amorphous In-Ga-Zn oxide (In:Ga:Zn = 1:2:1), O atom (neighbours Ga at 1.88 Å (which has 4 O), Ga at 1.92 Å (5 O), Zn at 2.21 Å (5 O), In at 2.31 Å (5 O); 2.72 Å from the defect) at an O vacancy holding two H (charge +1; as H2; the missing O was bonded to 2 In, 1 Ga and 1 Zn; nearest metals Zn at 2.3 Å, In at 2.3 Å, In at 2.5 Å, Ga at 2.5 Å and In at 3.3 Å); r2SCAN (remark: a learned potential made the glass; this form is never the stable one in HSE06); l = 0 component of the spin population in the atom's PAW augmentation sphere: 0.007 electrons; α minus β p-electron population in the atom's PAW sphere: 0.044 electrons
In-Zn-O in the amorphous phase (In:Zn at. ratio 1:2), In atom (neighbours O at 2.10, 2.10, 2.10 and 2.26 Å; nearest metal Zn at 2.89 Å; 1.81 Å from the defect) with the most spin in its sphere at an O vacancy (charge +1; the missing O was bonded to 1 In and 3 Zn; nearest metals Zn at 1.7 Å, In at 1.8 Å, Zn at 2.2 Å, Zn at 2.7 Å and In at 3.2 Å); r2SCAN (remark: a learned potential made the glass; it may ionize in a larger cell; this form is never the stable one in HSE06); l = 0 component of the spin population in the atom's PAW augmentation sphere: 0.059 electrons; α minus β p-electron population in the atom's PAW sphere: 0.039 electrons; spin-up minus spin-down d occupation in the atom's PAW sphere: 0.010 electrons
In-Ga-O in the amorphous phase (In:Ga at. ratio 1:1), O atom (neighbours Ga at 1.84 Å (which has 4 O), Ga at 1.87 Å (4 O), In at 2.16 Å (5 O); 2.34 Å from the defect) at interstitial H (charge 0; as H on metal; nearest metals Ga at 1.9 Å, Ga at 2.5 Å, In at 2.7 Å, Ga at 2.7 Å and In at 2.7 Å); LAK on r²SCAN geometries (remark: a learned potential made the glass; this form is never the stable one in HSE06); l = 0 component of the spin population in the atom's PAW augmentation sphere: 0.004 electrons; α minus β p-electron population in the atom's PAW sphere: 0.057 electrons
a-InGaZnO4 at a low density of 4.75 g/cm³, O atom (neighbours Zn at 1.99 Å (which has 4 O), Zn at 2.12 Å (4 O), In at 2.13 Å (3 O), In at 2.19 Å (5 O); 2.62 Å from the defect) at an O vacancy (charge +1; the missing O was bonded to 3 In and 1 Ga; nearest metals In at 2.3 Å, Ga at 2.3 Å, In at 2.4 Å, In at 2.5 Å and In at 3.6 Å); LAK on r²SCAN geometries (remark: a learned potential made the glass; this form is never the stable one in HSE06); l = 0 component of the spin population in the atom's PAW augmentation sphere: 0.004 electrons; α minus β p-electron population in the atom's PAW sphere: 0.053 electrons
non-crystalline In–Ga–Zn oxide with [In]:[Ga]:[Zn] = 3:1:1, In atom (neighbours O at 2.04, 2.11, 2.12, 2.13 and 2.46 Å; nearest metal In at 3.33 Å; 2.45 Å from the defect) at an O vacancy (charge +1; the missing O was bonded to 2 In, 1 Ga and 1 Zn; nearest metals Ga at 1.9 Å, In at 2.4 Å, In at 2.5 Å, Zn at 2.5 Å and In at 3.6 Å); r2SCAN (remark: a learned potential made the glass; it may ionize in a larger cell; this form is never the stable one in HSE06); l = 0 component of the spin population in the atom's PAW augmentation sphere: 0.006 electrons; α minus β p-electron population in the atom's PAW sphere: 0.000 electrons; spin-up minus spin-down d occupation in the atom's PAW sphere: 0.000 electrons
amorphous In-Ga-Zn oxide (In:Ga:Zn = 1:1:2), Zn atom (neighbours O at 1.94, 1.96, 2.01 and 2.17 Å; H at 1.83 Å; nearest metal Zn at 2.67 Å; 1.83 Å from the defect) at interstitial H (charge 0; as H on metal; nearest metals Zn at 1.8 Å, Zn at 1.8 Å, Ga at 2.5 Å, Zn at 2.9 Å and Zn at 3.0 Å); LAK on r²SCAN geometries (remark: a learned potential made the glass; the structure isn't a minimum in HSE06; this form is never the stable one in HSE06); l = 0 component of the spin population in the atom's PAW augmentation sphere: -0.012 electrons; α minus β p-electron population in the atom's PAW sphere: -0.005 electrons; spin-up minus spin-down d occupation in the atom's PAW sphere: 0.067 electrons
non-crystalline In–Ga–Zn oxide with [In]:[Ga]:[Zn] = 1:1:4, Zn atom (neighbours O at 1.88, 1.91 and 1.93 Å; nearest metal Zn at 2.87 Å; 2.27 Å from the defect) at an O vacancy (charge +1; the missing O was bonded to 4 Zn; nearest metals Zn at 1.9 Å, Zn at 2.1 Å, Zn at 2.3 Å, Zn at 3.1 Å and In at 3.5 Å); LAK on r²SCAN geometries (remark: a learned potential made the glass; this form is never the stable one in HSE06); l = 0 component of the spin population in the atom's PAW augmentation sphere: 0.000 electrons; α minus β p-electron population in the atom's PAW sphere: 0.007 electrons; spin-up minus spin-down d occupation in the atom's PAW sphere: 0.015 electrons
am-Ga2O3, Ga atom (neighbours O at 1.85, 1.87, 1.89, 1.97 and 2.12 Å; nearest metal Ga at 3.00 Å; 4.21 Å from the defect) at an O vacancy holding one H (charge 0; as H on metal; the missing O was bonded to 2 Ga; nearest metals Ga at 1.2 Å, Ga at 2.2 Å, Ga at 3.2 Å, Ga at 3.5 Å and Ga at 3.5 Å); LAK on r²SCAN geometries (remark: a learned potential made the glass; this form is never the stable one in HSE06); l = 0 component of the spin population in the atom's PAW augmentation sphere: 0.001 electrons; α minus β p-electron population in the atom's PAW sphere: 0.001 electrons; spin-up minus spin-down d occupation in the atom's PAW sphere: 0.001 electrons
In-Zn-O in the amorphous phase (In:Zn at. ratio 1:1), In atom (neighbours O at 2.14, 2.17, 2.19, 2.19, 2.20 and 2.32 Å; nearest metal Zn at 3.10 Å; 4.38 Å from the defect) at interstitial H (charge 0; as H on metal; nearest metals Zn at 1.7 Å, Zn at 1.9 Å, Zn at 2.5 Å, Zn at 3.1 Å and Zn at 3.1 Å); r2SCAN (remark: a learned potential made the glass; the structure isn't a minimum in HSE06; this form is never the stable one in HSE06); l = 0 component of the spin population in the atom's PAW augmentation sphere: -0.001 electrons; α minus β p-electron population in the atom's PAW sphere: 0.000 electrons; spin-up minus spin-down d occupation in the atom's PAW sphere: 0.001 electrons
Ga-Zn-O in the amorphous phase (Ga:Zn at. ratio 1:5), Zn atom (neighbours O at 1.97, 1.98, 2.01 and 2.02 Å; nearest metal Zn at 3.03 Å; 2.3 Å from the defect) at an O vacancy holding two H (charge +1; as two H on metals; the missing O was bonded to 2 Ga and 1 Zn; nearest metals Ga at 1.7 Å, Zn at 1.8 Å, Ga at 2.9 Å, Zn at 3.5 Å and Zn at 3.5 Å); LAK on r²SCAN geometries (remark: a learned potential made the glass; this form is never the stable one in HSE06); l = 0 component of the spin population in the atom's PAW augmentation sphere: -0.004 electrons; α minus β p-electron population in the atom's PAW sphere: -0.004 electrons; spin-up minus spin-down d occupation in the atom's PAW sphere: 0.009 electrons
Ga-Zn-O in the amorphous phase (Ga:Zn at. ratio 2:1), O atom (neighbours Ga at 1.82 Å (which has 3 O), Zn at 1.89 Å (4 O), Ga at 1.95 Å (5 O); 3.1 Å from the defect) at an O vacancy holding one H (charge 0; as H on metal; the missing O was bonded to 3 Ga; nearest metals Ga at 1.7 Å, Ga at 1.7 Å, Ga at 2.0 Å, Ga at 3.3 Å and Zn at 3.4 Å); r2SCAN (remark: a learned potential made the glass; this form is never the stable one in HSE06); l = 0 component of the spin population in the atom's PAW augmentation sphere: 0.007 electrons; α minus β p-electron population in the atom's PAW sphere: 0.076 electrons
amorphous In-Ga-Zn oxide (In:Ga:Zn = 2:1:3), In atom (neighbours O at 2.13, 2.14, 2.21 and 2.23 Å; nearest metal Zn at 3.04 Å; 2.05 Å from the defect) with the most spin in its sphere at an O vacancy (charge +1; the missing O was bonded to 2 In and 2 Zn; nearest metals Zn at 2.0 Å, In at 2.0 Å, In at 2.4 Å, Zn at 2.8 Å and In at 3.4 Å); HSE06 on r²SCAN geometries (remark: a learned potential made the glass; it may ionize in a larger cell; this form is never the stable one in HSE06); l = 0 component of the spin population in the atom's PAW augmentation sphere: 0.157 electrons; α minus β p-electron population in the atom's PAW sphere: 0.062 electrons; spin-up minus spin-down d occupation in the atom's PAW sphere: 0.007 electrons
Ga-Zn-O in the amorphous phase (Ga:Zn at. ratio 5:1), O atom (neighbours Ga at 1.96 Å (which has 4 O), Ga at 1.96 Å (5 O), Ga at 2.01 Å (5 O), Ga at 2.12 Å (4 O); 2.38 Å from the defect) at an O vacancy (charge +1; the missing O was bonded to 2 Ga and 1 Zn; nearest metals Ga at 1.6 Å, Ga at 1.7 Å, Zn at 2.2 Å, Ga at 2.9 Å and Ga at 3.2 Å); HSE06 on r²SCAN geometries (remark: a learned potential made the glass; this form is never the stable one in HSE06); l = 0 component of the spin population in the atom's PAW augmentation sphere: 0.018 electrons; α minus β p-electron population in the atom's PAW sphere: 0.106 electrons
Ga-Zn-O in the amorphous phase (Ga:Zn at. ratio 1:1), Zn atom (neighbours O at 1.91, 1.93, 1.96 and 2.00 Å; nearest metal Ga at 3.10 Å; 7.06 Å from the defect) at an O vacancy holding one H (charge 0; as H on metal; the missing O was bonded to 1 Ga and 3 Zn; nearest metals Zn at 1.7 Å, Zn at 2.0 Å, Ga at 2.2 Å, Zn at 2.3 Å and Ga at 3.3 Å); LAK on r²SCAN geometries (remark: a learned potential made the glass; this form is never the stable one in HSE06); l = 0 component of the spin population in the atom's PAW augmentation sphere: 0.002 electrons; α minus β p-electron population in the atom's PAW sphere: 0.002 electrons; spin-up minus spin-down d occupation in the atom's PAW sphere: 0.002 electrons
non-crystalline In–Ga–Zn oxide with [In]:[Ga]:[Zn] = 1:3:6, O atom (neighbours Zn at 1.86 Å (which has 3 O), Zn at 1.88 Å (3 O), Zn at 1.97 Å (4 O); 2.98 Å from the defect) at an O vacancy (charge +1; the missing O was bonded to 4 Zn; nearest metals Zn at 1.9 Å, Zn at 2.0 Å, Zn at 2.3 Å, Zn at 2.5 Å and Zn at 2.6 Å); r2SCAN (remark: a learned potential made the glass; it may ionize in a larger cell; this form is never the stable one in HSE06); l = 0 component of the spin population in the atom's PAW augmentation sphere: 0.006 electrons; α minus β p-electron population in the atom's PAW sphere: 0.031 electrons
amorphous In-Zn oxide (In:Zn = 2:1), In atom (neighbours O at 2.07, 2.15, 2.20, 2.20, 2.24 and 2.29 Å; nearest metal In at 3.00 Å; 3.66 Å from the defect) at an O vacancy (charge +1; the missing O was bonded to 2 In and 2 Zn; nearest metals In at 1.8 Å, Zn at 2.3 Å, Zn at 2.6 Å, In at 2.6 Å and Zn at 3.3 Å); HSE06 on r²SCAN geometries (remark: a learned potential made the glass; it may ionize in a larger cell; this form is never the stable one in HSE06); l = 0 component of the spin population in the atom's PAW augmentation sphere: 0.004 electrons; α minus β p-electron population in the atom's PAW sphere: 0.003 electrons; spin-up minus spin-down d occupation in the atom's PAW sphere: 0.002 electrons
non-crystalline In–Ga–Zn oxide with [In]:[Ga]:[Zn] = 10:1:1, O atom (neighbours In at 2.08 Å (which has 3 O), In at 2.16 Å (5 O), In at 2.18 Å (5 O), In at 2.60 Å (6 O); 2.26 Å from the defect) at an O vacancy (charge +1; the missing O was bonded to 3 In; nearest metals In at 1.7 Å, In at 2.1 Å, In at 2.7 Å, In at 3.0 Å and In at 3.5 Å); HSE06 on r²SCAN geometries (remark: a learned potential made the glass; the structure isn't a minimum in HSE06; this form is never the stable one in HSE06); l = 0 component of the spin population in the atom's PAW augmentation sphere: 0.005 electrons; α minus β p-electron population in the atom's PAW sphere: 0.080 electrons
Ga-Zn-O in the amorphous phase (Ga:Zn at. ratio 1:2), Zn atom (neighbours O at 1.90, 1.95 and 1.99 Å; nearest metal Zn at 2.67 Å; 1.75 Å from the defect) with the most spin in its sphere at an O vacancy (charge +1; the missing O was bonded to 4 Zn; nearest metals Zn at 1.7 Å, Zn at 1.7 Å, Zn at 2.2 Å, Zn at 3.2 Å and Zn at 3.3 Å); r2SCAN (remark: a learned potential made the glass; the structure isn't a minimum in HSE06; this form is never the stable one in HSE06); l = 0 component of the spin population in the atom's PAW augmentation sphere: 0.064 electrons; α minus β p-electron population in the atom's PAW sphere: 0.070 electrons; spin-up minus spin-down d occupation in the atom's PAW sphere: 0.006 electrons
In-Zn-O in the amorphous phase (In:Zn at. ratio 1:5), Zn atom (neighbours O at 1.90, 1.91 and 1.96 Å; H at 1.71 Å; nearest metal Zn at 3.01 Å; 1.71 Å from the defect) at an O vacancy holding two H (charge +1; as two H on metals; the missing O was bonded to 4 Zn; nearest metals Zn at 1.8 Å, Zn at 1.9 Å, Zn at 2.3 Å, Zn at 2.4 Å and Zn at 3.1 Å); LAK on r²SCAN geometries (remark: a learned potential made the glass; the structure isn't a minimum in HSE06; this form is never the stable one in HSE06); l = 0 component of the spin population in the atom's PAW augmentation sphere: -0.003 electrons; α minus β p-electron population in the atom's PAW sphere: 0.020 electrons; spin-up minus spin-down d occupation in the atom's PAW sphere: 0.048 electrons
amorphous In-Ga-Zn oxide (In:Ga:Zn = 1:3:2), O atom (neighbours Ga at 1.90 Å (which has 3 O), Ga at 2.14 Å (5 O), In at 2.20 Å (5 O), In at 2.21 Å (5 O); 2.29 Å from the defect) at an O vacancy (charge +1; the missing O was bonded to 1 In, 1 Ga and 2 Zn; nearest metals Ga at 1.6 Å, Zn at 1.9 Å, Zn at 2.3 Å, In at 2.7 Å and Ga at 3.5 Å); r2SCAN (remark: a learned potential made the glass; this form is never the stable one in HSE06); l = 0 component of the spin population in the atom's PAW augmentation sphere: 0.005 electrons; α minus β p-electron population in the atom's PAW sphere: 0.049 electrons
amorphous In-Zn oxide (In:Zn = 5:1), Zn atom (neighbours O at 1.94, 2.03 and 2.07 Å; H at 1.72 and 1.77 Å; nearest metal Zn at 2.82 Å; 1.72 Å from the defect) at an O vacancy holding two H (charge +1; as two H on metals; the missing O was bonded to 4 In and 1 Zn; nearest metals Zn at 1.9 Å, In at 2.4 Å, In at 2.6 Å, In at 2.8 Å and In at 2.8 Å); HSE06 on r²SCAN geometries (remark: a learned potential made the glass; the structure isn't a minimum in HSE06; this form is never the stable one in HSE06); l = 0 component of the spin population in the atom's PAW augmentation sphere: -0.013 electrons; α minus β p-electron population in the atom's PAW sphere: -0.004 electrons; spin-up minus spin-down d occupation in the atom's PAW sphere: 0.061 electrons
amorphous In-Ga-Zn oxide (In:Ga:Zn = 2:3:1), O atom (neighbours Ga at 1.82 Å (which has 4 O), In at 2.10 Å (6 O), In at 2.17 Å (3 O); 2.78 Å from the defect) at an O vacancy holding one H (charge 0; as H on metal; the missing O was bonded to 2 Ga and 1 Zn; nearest metals Zn at 2.1 Å, In at 2.1 Å, In at 2.5 Å, Ga at 3.2 Å and Ga at 3.6 Å); HSE06 on r²SCAN geometries (remark: a learned potential made the glass; this form is never the stable one in HSE06); l = 0 component of the spin population in the atom's PAW augmentation sphere: 0.008 electrons; α minus β p-electron population in the atom's PAW sphere: 0.050 electrons
non-crystalline In–Ga–Zn oxide with [In]:[Ga]:[Zn] = 5:1:6, O atom (neighbours Zn at 1.99 Å (which has 4 O), In at 2.22 Å (6 O), In at 2.22 Å (3 O), In at 2.27 Å (5 O); 3.18 Å from the defect) at an O vacancy (charge +1; the missing O was bonded to 1 In and 3 Zn; nearest metals In at 2.0 Å, Zn at 2.4 Å, Zn at 2.5 Å, Zn at 2.7 Å and Zn at 3.7 Å); r2SCAN (remark: a learned potential made the glass; this form is never the stable one in HSE06); l = 0 component of the spin population in the atom's PAW augmentation sphere: 0.004 electrons; α minus β p-electron population in the atom's PAW sphere: 0.054 electrons
In-Ga-O in the amorphous phase (In:Ga at. ratio 1:5), In atom (neighbours O at 2.00, 2.04, 2.23, 2.28, 2.45 and 2.47 Å; nearest metal Ga at 3.30 Å; 5.88 Å from the defect) at an O vacancy holding one H (charge 0; as H on metal; the missing O was bonded to 3 Ga; nearest metals Ga at 1.8 Å, Ga at 1.9 Å, Ga at 2.2 Å, Ga at 3.3 Å and In at 3.9 Å); LAK on r²SCAN geometries (remark: a learned potential made the glass; the structure isn't a minimum in HSE06; this form is never the stable one in HSE06); l = 0 component of the spin population in the atom's PAW augmentation sphere: 0.002 electrons; α minus β p-electron population in the atom's PAW sphere: 0.000 electrons; spin-up minus spin-down d occupation in the atom's PAW sphere: 0.000 electrons